vapor-phase BCl2(NC4H8) splitting into neutral BCl2 and NC4H8 fragments, ligand: pyrrolidino / B2GP-PLYP-D3(BJ)//ωB97X-D3(BJ) (remark: not checked against measurements) / 0 K bond dissociation energy 5.39 eV
gas-phase dissociation GaMe2(hmds) → GaMe(hmds) + CH3, hmds: bis(trimethylsilyl)amido / ωB97M-V//ωB97X-D3(BJ) (remark: not checked against measurements) / 0 K bond dissociation energy 3.24 eV
SiCl2·THF(g) → SiCl·THF(g) + Cl(g), thf: tetrahydrofuran / CCSD(T)//ωB97X-D3(BJ) (remark: not checked against measurements) / 0 K bond dissociation energy 4.43 eV
gas-phase dissociation Sn(OH)(iPr-amd) → Sn(iPr-amd) + OH, iPr-amd: N,N'-diisopropylacetamidinato / B2GP-PLYP-D3(BJ)//ωB97X-D3(BJ) (remark: not checked against measurements) / 0 K bond dissociation energy 3.90 eV
gas-phase dissociation Co(EtCp)(OH) → Co(EtCp) + OH / B2GP-PLYP-D3(BJ)//ωB97X-D3(BJ) (remark: not checked against measurements) / 0 K bond dissociation energy 3.94 eV
gas-phase dissociation PdCl2(tmeda) → PdCl(tmeda) + Cl, tmeda: tetramethylethylenediamine / ωB97M-V//ωB97X-D3(BJ) (remark: not checked against measurements) / 0 K bond dissociation energy 3.27 eV
gas-phase dissociation In(OH)(Me-amd)2 → In(OH)(Me-amd) + Me-amd, Me-amd: N,N'-dimethylacetamidinato / B2GP-PLYP-D3(BJ)//ωB97X-D3(BJ) (remark: not checked against measurements) / 0 K bond dissociation energy 3.44 eV
the gas-phase dissociation La(NH2)(OEt)2 → La(OEt)2 + NH2 / PBE0-D3(BJ)//ωB97X-D3(BJ) (remark: not checked against measurements) / 0 K bond dissociation energy 3.70 eV
gas-phase dissociation SeMe(OtBu) → SeMe + OtBu / PBE0-D3(BJ)//ωB97X-D3(BJ) (remark: not checked against measurements) / 0 K bond dissociation energy 2.19 eV
gas-phase dissociation W(C2Me2)(CO)5 → W(C2Me2)(CO)4 + CO, C2Me2: 2-butyne / ωB97M-V//ωB97X-D3(BJ) (remark: not checked against measurements) / 0 K bond dissociation energy 0.67 eV
the gas-phase dissociation Sc(NH2)(OEt)2 → Sc(OEt)2 + NH2 / r2SCAN-D4//ωB97X-D3(BJ) (remark: not checked against measurements) / 0 K bond dissociation energy 4.06 eV
gas-phase dissociation MgPhCl → MgCl + Ph / CCSD(T)//ωB97X-D3(BJ) (remark: not checked against measurements) / 0 K bond dissociation energy 3.17 eV
the gas-phase dissociation Mg(NH2)(NHtBu) → Mg(NHtBu) + NH2 / ωB97M-V//ωB97X-D3(BJ) (remark: not checked against measurements) / 0 K bond dissociation energy 3.70 eV
gas-phase dissociation S(OiPr)2 → S(OiPr) + OiPr / PBE0-D3(BJ)//ωB97X-D3(BJ) (remark: not checked against measurements) / 0 K bond dissociation energy 2.63 eV
gas-phase dissociation LaCp2H → LaCp2 + H / ωB97M-V//ωB97X-D3(BJ) (remark: not checked against measurements) / 0 K bond dissociation energy 3.02 eV
the gas-phase dissociation SbMe2(OiPr) → SbMe2 + OiPr / CCSD(T)//ωB97X-D3(BJ) (remark: not checked against measurements) / 0 K bond dissociation energy 3.15 eV
gas-phase loss of an Cl atom from ScCl3(py), giving ScCl2(py), py: pyridine / ωB97M-V//ωB97X-D3(BJ) (remark: not checked against measurements) / 0 K bond dissociation energy 5.20 eV
reaction OsOCl4(g) → OsOCl3(g) + Cl(g) / CCSD(T)//ωB97X-D3(BJ) (remark: not checked against measurements; some of this molecule's thresholds have a large triples correction) / 0 K bond dissociation energy 2.37 eV
gas-phase dissociation S(OEt)2 → S(OEt) + OEt / ωB97M-V//ωB97X-D3(BJ) (remark: not checked against measurements; a structure keeps a stray imaginary mode) / 0 K bond dissociation energy 2.68 eV
the gas-phase dissociation Cr(CO)5(PH3) → Cr(CO)5 + PH3 / ωB97M-V//ωB97X-D3(BJ) (remark: not checked against measurements) / 0 K bond dissociation energy 1.39 eV
gas-phase dissociation PtCl2(tmeda) → PtCl2 + tmeda, tmeda: tetramethylethylenediamine / B2GP-PLYP-D3(BJ)//ωB97X-D3(BJ) (remark: not checked against measurements) / 0 K bond dissociation energy 3.70 eV
vapor-phase Mn(CF3)(CO)5 splitting into neutral Mn(CF3)(CO)4 and CO fragments / B2GP-PLYP-D3(BJ)//ωB97X-D3(BJ) (remark: not checked against measurements) / 0 K bond dissociation energy 1.79 eV
reaction TaCl3Br2(g) → TaCl2Br2(g) + Cl(g) / CCSD(T)//ωB97X-D3(BJ) (remark: not checked against measurements) / 0 K bond dissociation energy 3.55 eV
vapor-phase Mo(SiH3)F5 splitting into neutral MoF5 and SiH3 fragments / CCSD(T)//ωB97X-D3(BJ) (remark: not checked against measurements; some of this molecule's thresholds have a large triples correction) / 0 K bond dissociation energy 1.00 eV
gas-phase dissociation Se(OH)(OtBu) → Se(OtBu) + OH / B2GP-PLYP-D3(BJ)//ωB97X-D3(BJ) (remark: not checked against measurements) / 0 K bond dissociation energy 2.79 eV
gas-phase dissociation Co(C2Me2)(CO)2(NO) → Co(C2Me2)(CO)(NO) + CO, C2Me2: 2-butyne / ωB97M-V//ωB97X-D3(BJ) (remark: not checked against measurements; spin-contaminated) / 0 K bond dissociation energy 0.51 eV
gas-phase dissociation TaCl3(NMe2) → TaCl3 + NMe2 / CCSD(T)//ωB97X-D3(BJ) (remark: not checked against measurements; a ground state's spin is unsure) / 0 K bond dissociation energy 3.82 eV
the gas-phase dissociation BBr3(NHMe2) → BBr3 + HNMe2 / r2SCAN-D4//ωB97X-D3(BJ) (remark: not checked against measurements) / 0 K bond dissociation energy 1.37 eV
gas-phase removal of the pyridine ligand from NbCl5(py) to give bare NbCl5, py: pyridine / ωB97M-V//ωB97X-D3(BJ) (remark: not checked against measurements) / 0 K bond dissociation energy 1.15 eV
gas-phase loss of an F atom from NbF5(py), giving NbF4(py), py: pyridine / B2GP-PLYP-D3(BJ)//ωB97X-D3(BJ) (remark: not checked against measurements) / 0 K bond dissociation energy 5.45 eV
vapor-phase HfCl4(OH2) splitting into neutral HfCl4 and H2O fragments / CCSD(T)//ωB97X-D3(BJ) (remark: not checked against measurements) / 0 K bond dissociation energy 0.63 eV
gas-phase dissociation Zr(OMe)4(OMe2) → Zr(OMe)4 + Me2O / B2GP-PLYP-D3(BJ)//ωB97X-D3(BJ) (remark: not checked against measurements) / 0 K bond dissociation energy 0.47 eV